{"compound": "Ti2GeAsTe2", "space_group": "P-4m2", "system": "same cell size and shape as Ti2SiAsTe2", "method": "rVV10", "lowest zone-center optical phonon frequency (negative if imaginary) [cm^-1]": 65.04}